Calculations on CrRh2Se4 in C2/m, monoclinic (magnetic ordering: UUD) with PBEsol yield a largest spin moment on one atom of 2.623 μB, a density of states within about 0.4 eV of the Fermi level of 0.530 states/eV per atom and a spin polarisation near the Fermi level of 3.70 %.